Calculated properties

| Compound | Space group | System | Theory | Remark | Result |
|---|---|---|---|---|---|
| Pt₉Rh₃Y₄ | No. 221 | hydrogen interstitial defect (Hᵢ) | r2SCAN | - | binding energy (BE) of one additional H atom 0.64 eV; volume change on inserting one H atom 1.2 Å^3; net spin moment change of the simulation cell after inserting one hydrogen atom 6.68 μ_B |
| ZrHfCN | No. 123 | hydrogen interstitial defect (Hᵢ) | r2SCAN | in a cell of 16 atoms | binding energy (BE) of one additional H atom -1.53 eV; volume change on inserting one H atom 2.6 Å^3 |
| Sn₃NiLa | No. 65 | hydrogen interstitial defect (Hᵢ) | r2SCAN | - | binding energy (BE) of one additional H atom -0.12 eV; volume change on inserting one H atom 0.2 Å^3; net spin moment change of the simulation cell after inserting one hydrogen atom 0.00 μ_B |
| Sc4Ti9C11 | C2/m | interstitial H | r2SCAN | - | binding energy (BE) of one additional H atom 1.34 eV; volume change on inserting one H atom -1.3 Å^3; net spin moment change of the simulation cell after inserting one hydrogen atom -1.1 μ_B |
| Sm₂Li₂Ge₃ | No. 63 | hydrogen interstitial defect (Hᵢ) | r2SCAN | 4f moments left out | binding energy (BE) of one additional H atom -0.21 eV; volume change on inserting one H atom 5.0 Å^3; net spin moment change of the simulation cell after inserting one hydrogen atom 0.00 μ_B |
| Mg2MnNi2Cu | Cmcm | interstitial H | r2SCAN | - | binding energy (BE) of one additional H atom 0.09 eV; volume change on inserting one H atom 4.2 Å^3; net spin moment change of the simulation cell after inserting one hydrogen atom 0.27 μ_B; decrease in total magnetic moment on adding one H atom -0.27 μ_B |
| MoV₂C₃ | No. 12 | hydrogen interstitial defect (Hᵢ) | r2SCAN | - | binding energy (BE) of one additional H atom -1.49 eV; volume change on inserting one H atom 3.9 Å^3; net spin moment change of the simulation cell after inserting one hydrogen atom 0.00 μ_B |
| MoSi | No. 129 | hydrogen interstitial defect (Hᵢ) | r2SCAN | - | binding energy (BE) of one additional H atom -0.41 eV; volume change on inserting one H atom 2.9 Å^3; net spin moment change of the simulation cell after inserting one hydrogen atom 0.00 μ_B |
| VTi₂N₃ | No. 194 | hydrogen interstitial defect (Hᵢ) | r2SCAN | - | binding energy (BE) of one additional H atom -1.57 eV; volume change on inserting one H atom 3.0 Å^3; net spin moment change of the simulation cell after inserting one hydrogen atom 0.42 μ_B |
| η-Hf₃N₂ | - | hydrogen interstitial defect (Hᵢ) | r2SCAN | - | binding energy (BE) of one additional H atom 0.87 eV; volume change on inserting one H atom 1.3 Å^3; net spin moment change of the simulation cell after inserting one hydrogen atom 0.00 μ_B |
| BiSc₄Sb₃ | No. 221 | hydrogen interstitial defect (Hᵢ) | r2SCAN | - | binding energy (BE) of one additional H atom -1.12 eV; volume change on inserting one H atom 0.4 Å^3; net spin moment change of the simulation cell after inserting one hydrogen atom 0.00 μ_B |